Simulation summary

- MnTl<sub>2</sub>I<sub>2</sub>Br<sub>2</sub> (C2/m, No. 12): r²SCAN+U+rVV10 calculated lowest direct bandgap 2.94 eV, calculated band gap in the presence of spin-orbit coupling 2.66 eV
- Na<sub>2</sub>KSbI<sub>6</sub> (R3, No. 146): r²SCAN+rVV10 calculated lowest direct bandgap 2.92 eV, calculated band gap in the presence of spin-orbit coupling 2.49 eV
- Mo<sub>2</sub>LaRbO<sub>8</sub> (P4/nnc, No. 126): hybrid DFT (HSE06) calculated lowest direct bandgap 5.31 eV, calculated band gap in the presence of spin-orbit coupling 5.31 eV
- C9H10Br3NO (P-1): r²SCAN+rVV10 calculated lowest direct bandgap 3.59 eV
- MoLaCa<sub>2</sub>O<sub>6</sub> (P2<sub>1</sub>/c, No. 14): hybrid DFT (HSE06) calculated lowest direct bandgap 1.63 eV
- IrRb<sub>2</sub>Cs<sub>2</sub>O<sub>4</sub> (C2/m, No. 12): hybrid DFT (HSE06) calculated lowest direct bandgap 2.21 eV
- C<sub>16</sub>H<sub>18</sub>Cl<sub>2</sub>N<sub>2</sub>Pd (P-1, No. 2): hybrid DFT (HSE06) calculated lowest direct bandgap 3.38 eV, calculated band gap in the presence of spin-orbit coupling 3.33 eV
- ordered Ba<sub>0.5</sub>Ca<sub>0.5</sub>SnO<sub>3</sub> (Pmn2<sub>1</sub>, No. 31): hybrid DFT (HSE06) calculated lowest direct bandgap 3.36 eV, calculated band gap in the presence of spin-orbit coupling 3.35 eV, calculated direct band gap with SOC 3.36 eV
- Th(SeO3)(SeO4) (P21/c): hybrid DFT (HSE06) calculated lowest direct bandgap 5.99 eV, calculated band gap in the presence of spin-orbit coupling 5.97 eV, calculated direct band gap with SOC 5.99 eV
- C<sub>14</sub>H<sub>20</sub>O<sub>2</sub> (P2<sub>1</sub>/c, No. 14): hybrid DFT (HSE06) calculated lowest direct bandgap 3.06 eV, calculated band gap in the presence of spin-orbit coupling 2.97 eV
- GaMnSr<sub>2</sub>O<sub>5</sub> (Fmmm, No. 69): hybrid DFT (HSE06) calculated lowest direct bandgap 3.02 eV
- InI<sub>2</sub>F (Immm, No. 71): hybrid DFT (HSE06) calculated lowest direct bandgap 2.26 eV, calculated band gap in the presence of spin-orbit coupling 2.00 eV, calculated direct band gap with SOC 2.25 eV